First-principles data

We ran r2SCAN+SOC on FeRuIr6 (Cmmm) (remark: not the ground state) and found that its magnetic moment is 0.45 μB/atom.

When LuCoH6 (R-3m) (at the lattice parameters of LaCoH6) is calculated with r2SCAN0, the calculated minimum direct band gap is 4.614 eV.

We ran WC on D022 TaPt3 (I4/mmm) (on the lattice of VPt3) and found that its D(E) averaged from about 0.2 eV below to about 0.2 eV above EF is 0.382 states/eV per atom and its ⟨vF⟩ is 5.482 10⁵ m/s.

When TaTiW2 (P2/m) is calculated with r2SCAN+SOC, the cell volume per atom is 16.4 Å³ per atom.

When Lu2AsBi (R-3m) (+2.4% biaxial strain in the (0001) plane, other dimensions held) is calculated with PBEsol (remark: without LO-TO splitting), the maximum zone-center phonon frequency (no LO-TO splitting) is 156 1/cm.

We ran optB86b-vdW on AlSiTe3 (P-31m) and found that its calculated bandgap energy is 1.02 eV.

When Ag5Si (P-62m) is calculated with PBEsol (remark: without LO-TO splitting), the maximum zone-center phonon frequency (no LO-TO splitting) is 195 1/cm.

We ran PBEsol on BaAuPb3 (I4mm) and found that its elastic stiffness coefficient c33 is 64.83 GPa, its elastic stiffness coefficient c44 is 9.20 GPa, its VRH Poisson's ratio is 0.404, its longitudinal wave velocity of the polycrystalline aggregate is 2.426 km s⁻¹, its polycrystalline transverse sound velocity is 0.975 km s⁻¹ and its θD^el is 104.8 K.

We ran PET-OMAD-S (machine-learned potential) on Cu2IrMg (P4/mmm) and found that its elastic stiffness coefficient c44 is 103.5 GPa, its VRH Poisson's ratio is 0.314, its longitudinal wave velocity of the polycrystalline aggregate is 4.666 km s⁻¹, its polycrystalline transverse sound velocity is 2.429 km s⁻¹ and its θD^el is 342.8 K.

When SrCu2P4 (I4/mmm) is calculated with PBEsol, the enthalpy of formation is -0.42 eV atom⁻¹.

We ran TASK on ScYN2 (Pmmn) and found that its calculated minimum direct band gap is 0.936 eV.

We ran PBEsol on Li3YSc2S3Te3 (P31m) and found that its relative permittivity εr (electronic contribution, averaged over directions) is 7.580 and its polarization-averaged long-wavelength refractive index is 2.753.

When RhSi2 (Fm-3m) is calculated with HISS, the elastic stiffness coefficient c44 is 27.82 GPa, the VRH Poisson's ratio is 0.463, the longitudinal wave velocity of the polycrystalline aggregate is 5.873 km s⁻¹, the polycrystalline transverse sound velocity is 1.542 km s⁻¹ and the θD^el is 214.6 K.

We ran r2SCAN+rVV10+SOC on PbCdS2 (C2/m) (remark: doubtful: it includes the strain energy of another functional's geometry) and found that its enthalpy of formation is -0.69 eV atom⁻¹.

We ran PBEsol on manganese disilicide (P4/mmm) (remark: without LO-TO splitting) and found that its maximum zone-center phonon frequency (no LO-TO splitting) is 485 1/cm.

We ran PBEsol on Ba3Sr2CaF6 (C2/m) and found that its bulk modulus is 38 GPa.

When KBaAs (P63/mmc) is calculated with LDA (remark: doubtful: the gap is so narrow that the bands may be inverted), the CBM effective mass is 0.13 m_0.

We ran PBEsol on NaCaHgSb (F-43m) (remark: without LO-TO splitting) and found that its maximum zone-center phonon frequency (no LO-TO splitting) is 166 1/cm.

When Cs2Rb2AuBr3 (Cmmm) is calculated with HSE06, the calculated bandgap energy is 4.00 eV.

When BiP3O4F4 (P1) is calculated with rVV10, the minimum optical phonon frequency ω_min at the Γ point (imaginary modes negative) is 50.39 1/cm.

We ran WC on Cd2AgZn (P4mm) and found that its D(E) averaged from about 0.2 eV below to about 0.2 eV above EF is 0.298 states/eV per atom and its ⟨vF⟩ is 10.88 10⁵ m/s.

When CaPbSO6 (P312) is calculated with LDA, the minimum optical phonon frequency ω_min at the Γ point (imaginary modes negative) is 54.46 1/cm, the relative permittivity εr (electronic contribution, averaged over directions) is 4.368 and the polarization-averaged long-wavelength refractive index is 2.090.

When Mg4Au4AlGa3 (P-43m) is calculated with PBEsol, the bulk modulus is 79 GPa.

We ran r2SCAN on RbP3 (I4/mcm) and found that its relative permittivity εr (electronic contribution, averaged over directions) is 4.536 and its polarization-averaged long-wavelength refractive index is 2.130.